Computed values

| formula | system | functional | remark | result |
|---|---|---|---|---|
| a Ge dangling bond (backed by two Ge and one O) near the interface of HfO2 on Ge(001) | 0.4 Å into the Ge from interface 2, the lower (001) face of Ge against HfO2, total charge 0, reaction: Ge-H + HF → Ge-F + H2 | RPBE | one path at one site in one model; an end point may not be fully relaxed; may include a change elsewhere in the stack; not checked against measurements | reaction energy from separated reactants to separated products 0.16 eV |
| hydroxylated α-Al2O3(0001), with 15.3 bridging OH per nm² | reaction O-H* + Ge2H6 → O-GeH3* + GeH4 (first ligand exchange; GeH3 = germyl), 1.37 nm² cell | HSE06-D3(BJ)//r2SCAN+rVV10 | r2SCAN+rVV10 missed its lab check on barriers | activation barrier (from the adsorbed state) 1.88 eV; transition-state energy (relative to the separated reactants) 1.36 eV; reverse barrier (from the adsorbed products) 1.60 eV; overall barrier (largest rise from any state to a later one, desorption included) 1.88 eV |